Calculated properties

| Compound | Case | Method | Remark | BDE at 298 K [kJ mol⁻¹] |
|---|---|---|---|---|
| gas-phase reaction Cr(CO)5(CNMe) → Cr(CO)5 + CNMe | CNMe: methyl isocyanide | r²SCAN-D4//PBE0-D3(BJ) | this method missed its lab check | 199.0 |